Simulation summary

formula	symmetry	system	theory	remark	result
Nb1 O6 Pb1 Sn1 Zr1	Imm2, orthorhombic	uniaxial [100] strain of +1.5%	SevenNet-l3i5 (machine-learned potential)	-	E_strained − E_unstrained 1.191 meV/atom; applied uniaxial stress (σ > 0 for tension) 1.754 GPa
tetragonal strontium titanium oxide	I4/mcm, tetragonal	-3% isotropic strain within the (001) plane	AM05+U	doubtful	directional harmonic mean hole mass ⟨1/mh*⟩⁻¹ 4.243 m_e